formula, space group, case, theory, E_f [eV]
Ru₂CoAl₃, "P4/mmm, tetragonal", "neutral vacant Ru site (VRu), 24-atom supercell, referenced to the pure elements", DFT-PBEsol, 1.39